Computed values

[PBE] Sn2PtS2Se4, 2D slab, +0.8% biaxial strain in its plane: strain energy = 1.387 meV per atom, average in-plane stress σ_2D (+ tensile, − compressive) = 0.659 N/m
[PBEsol] ordered In0.5Al0.5P0.5As0.5 in Pmm2, -3% biaxial strain in the (001) plane: strain energy = 13.79 meV per atom, average in-plane stress (tensile positive) = -3.180 GPa
[PBE] CdZnO2 in Cm, -3% biaxial strain in the (001) plane (remark: doubtful): strain energy = 10.29 meV per atom
[PBEsol] ordered CuIn0.25Ga0.75O2 in P-3m1, +0.75% shear strain between [11-20] and [0001]: strain energy = 0.086 meV per atom, stress in shear = 0.200 GPa
[PBEsol] MgGeN2 in P21/c, +1% biaxial strain in the (010) plane: strain energy = 1.298 meV per atom, average in-plane stress (tensile positive) = 1.959 GPa
[PET-MAD-S 1.6 (machine-learned potential)] WTiSi2 in Pmm2, +1% biaxial strain in the (001) plane: strain energy = 2.048 meV per atom, average in-plane stress (tensile positive) = 2.267 GPa
[LDA] 3C-SiC, +0.5% biaxial strain in the (111) plane: strain energy = 0.929 meV per atom, average in-plane stress (tensile positive) = 3.006 GPa
[PET-OMat-S (machine-learned potential)] Sn6SSe3Te2 in C2/m, -1.2% biaxial strain in the (001) plane: strain energy = 1.533 meV per atom, average in-plane stress (tensile positive) = -0.724 GPa
[r2SCAN+D3(BJ)] ordered Sn0.5Ge0.25Si0.25O2 in P2/m, -1% biaxial strain in the (001) plane: strain energy = 2.296 meV per atom, average in-plane stress (tensile positive) = -3.553 GPa
[LDA] CuAu-I Ga0.5Al0.5As, +1% biaxial strain in the (001) plane: strain energy = 1.610 meV per atom, average in-plane stress (tensile positive) = 1.145 GPa
[PBE] LuTaO4 in P2/c, -0.75% uniaxial strain along [100]: strain energy = 0.343 meV per atom, longitudinal stress in uniaxial tension (+) or compression (−) = -1.133 GPa
[PET-MAD-S 1.6 (machine-learned potential)] ferroelectric LiNbO3 in R3c, -1.2% biaxial strain in the (11-20) plane: strain energy = 2.228 meV per atom, average in-plane stress (tensile positive) = -2.926 GPa